{"compound": "Ag2ZrI8", "space_group": "C2/m", "method": "r²SCAN+rVV10", "average Ag Bader charge [e]": 0.32, "average Zr Bader charge [e]": 2.04, "average I Bader charge [e]": -0.33}
{"compound": "Sc₄AuGeO", "space_group": "Cmcm, no. 63", "method": "r2SCAN", "nearest-neighbour bond length d(Sc–O) [Å]": 2.12, "nearest-neighbour bond length d(Sc–Au) [Å]": 2.69, "nearest-neighbour bond length d(Sc–Ge) [Å]": 2.77}
{"compound": "LaNi₂ZnAl₄", "space_group": "Immm, no. 71", "method": "r2SCAN", "principal component of the electric field gradient at the lanthanum site [×10²¹ V/m²]": 14.1, "asymmetry parameter η of the La EFG tensor": 0.11, "La quadrupolar coupling constant CQ (absolute value) [MHz]": 70.4, "highest zero-field quadrupole resonance frequency of the La nuclei [MHz]": 15.1, "principal component of the electric field gradient at the nickel site [×10²¹ V/m²]": 1.91, "asymmetry parameter η of the Ni EFG tensor": 0.34}
{"compound": "C₁₃H₁₄N₂O₄S₂", "space_group": "P2₁, no. 4", "method": "r²SCAN+rVV10", "N 2p orbital occupancy per atom": 4.3, "occupied N 2p band centre relative to the VBM [eV]": -4.62, "S 3p orbital occupancy per atom": 1.5, "occupied S 3p band centre relative to the VBM [eV]": -6.94}
{"compound": "Sr4Ag3Bi8", "space_group": "P-4m2", "method": "r²SCAN+rVV10", "imaginary part of the interband dielectric function at 0.5 eV": 111, "imaginary part of the interband dielectric function at 0.75 eV": 50, "imaginary part of the interband dielectric function at 1 eV": 24, "imaginary part of the interband dielectric function at 1.25 eV": 12, "imaginary part of the interband dielectric function at 1.5 eV": 7.1, "imaginary part of the interband dielectric function at 2 eV": 4.5}
{"compound": "C26H14Cl2N2O4", "space_group": "P-1", "method": "r²SCAN+rVV10", "elastic stiffness C45 [GPa]": 0.5, "elastic stiffness C46 [GPa]": -0.9, "elastic stiffness C56 [GPa]": 0.2}
{"compound": "Mo₃Cr₅", "space_group": "Cmmm, no. 65", "method": "r2SCAN", "reflectivity (450 nm) [%]": 60, "reflectivity (550 nm) [%]": 59, "reflectivity (633 nm) [%]": 58, "reflectivity (650 nm) [%]": 59}
{"compound": "Pb₂GaAlS₅", "space_group": "Cmc2₁, no. 36", "method": "r2SCAN", "calculated Eg^dir [eV]": 1.95, "calculated Eg (with SOC) [eV]": 0.89}